DFT results

## orthorhombic Ga₆P₂As₃Sb in Pmm2, no. 25, Mg_Ga (site 1 of 4), site fraction 1/12
HSE results
remark: doubtful: it includes the strain energy of another functional's geometry
substitutional energy: 0.63 eV

## rhombohedral Al₈InSr₅ in R-3m, no. 166
GGA-PBEsol results
D(E) averaged from about 0.4 eV below to about 0.4 eV above E_F: 0.467 states/eV per atom